Computed values

W2ZnCdO8 (space group P2, No. 3), ε_biax = +1.6% in the (100) plane; PBEsol+U (remark: doubtful); directionally averaged hole effective mass (harmonic mean) 1.262 m_0
Ta2YLaO8 (space group C2, No. 5); SevenNet-l3i5 (machine-learned potential); VRH shear modulus G 59.07 GPa; aggregate Young's modulus Y (VRH) 154.7 GPa; Poisson's ratio (Hill) 0.309; polycrystalline P-wave velocity 5.363 km s⁻¹; aggregate shear-wave velocity VS 2.818 km s⁻¹; ΘD (elastic) 395.5 K
ZrSn3Te8 (space group R-3m); DFT-HSE06; calculated band-gap energy 0.00 eV
rocksalt zinc monoxide, initial symmetry C2/c; MACE-MPA-0 (machine-learned potential); relative energy E_rel (reference: P42/mmc structure) -151.0 meV per atom
Ge3P4 (space group P63/m); DFT-PBEsol; ΔHf 0.24 eV per atom
manganous oxide (space group R-3m, No. 166); DFT-HSE06; magnetic moment per atom 0.00 Bohr magnetons per atom
CuAg2Cr9O16 (space group P-4m2, No. 115); PBE+U; magnetic moment per atom 0.89 Bohr magnetons per atom
Ni5PtMn2 (space group Cmmm, No. 65); DFT-PBEsol; V/N 11.5 Å3/atom
Al4SbAs3 (space group P3m1); DFT-PBEsol; volumetric mass density 3.864 g/cm^3; mean nearest-neighbour distance 2.488 angstrom; cell parameter a 4.091 angstrom; Al-site bond length averaged over the 4 nearest neighbours 2.514 angstrom
AlGaGd2O6 (space group R-3, No. 148); PBEsol+U; magnetic moment per atom 1.40 Bohr magnetons per atom
GaSc2YN4 (space group I4/mmm, No. 139); SevenNet-l3i5 (machine-learned potential); ΔHf -1.35 eV per atom
YVB4 (space group Pmmm); PET-OMAD-S (machine-learned potential); ΔHf -0.63 eV per atom
GdGa2AlO6 (space group R3); DFT-PBEsol; volumetric mass density 6.615 g/cm^3; mean nearest-neighbour distance 1.958 angstrom; cell parameter a 5.161 angstrom; c-axis lattice parameter 13.70 angstrom; Gd-site bond length averaged over the 6 nearest neighbours 2.321 angstrom
4H-SiC (space group P63mc), started as P63mc; r2SCAN+D4; ΔHf -0.38 eV per atom [experimental value: formation enthalpy -66.6 kJ/mol, or -0.345 eV/atom (4H)]
AlLuLa2O6 (space group R-3, No. 148); SevenNet-0+D3(BJ) (machine-learned potential); ΔHf -3.53 eV per atom
Al2Ga4N5As (space group P3m1, No. 156); DFT-PBEsol; density of electronic states g(E) within roughly 0.4 eV on either side of the Fermi level 0.102 states/eV per atom